1. amorphous InGaZnO$_4$ surface with 6.9 OH groups per nm², band of the bend of OH bonded to Ga and In (one mode per cell) at the reacting site after the step O-H* + Si2Cl6 → O-Si(SiCl3)Cl2* + HCl (SiCl3 = trichlorosilyl), 1.2 nm² per periodic cell: DFT (PBEsol) (remark: not checked against measurements; one small patch, and a learned potential made the glass; the product may have lower forms; rough, from few k-points) IR intensity per cell summed over both in-plane directions 240 km/mol
2. surface reaction HCOOH_ads → CHOH_ads + O_ads on Rh(111) with 3.0 × 10¹⁴ cm⁻² of preadsorbed CH$_2$CHCH$_2$, slab cell with a surface area of 1.01 nm²: harmonic transition-state theory on optB88-vdW//rev-vdW-DF2 (remark: the same calculation in rev-vdW-DF2 missed its lab check on clean surfaces' barriers) log10 of the rate constant of the forward reaction in s⁻¹ at 200 °C 2.3, log10 of the rate constant of the forward reaction in s⁻¹ at 300 °C 4.0, log10 of the rate constant of the forward reaction in s⁻¹ at 400 °C 5.2
3. decomposition of chemisorbed or physisorbed CH$_3$OH to surface-bound CH$_2$OH and H on Hf/N-terminated HfN(100): r2SCAN+rVV10//rev-vdW-DF2 (remark: not checked against measurements) reaction energy with each species adsorbed separately -0.53 eV
4. gallium aluminum arsenide (Ga$_7$AlAs$_8$) (F$\bar{4}$3m), $\mathrm{K_{Ga}}$, ordered alloy, 24g, As×4 at 2.46 Å on average: r2SCAN meta-GGA net atomic charge of K from Bader analysis, defect charge state -1 0.72 e, net atomic charge of K from Bader analysis, defect charge state -2 0.72 e